Simulation summary

crystal, space group, method, density [g/cm³], energy above competing phases [meV/atom], cohesive energy [eV/atom]
CuZn2PS, P42/nmc, r2SCAN, 4.90, 158, 3.00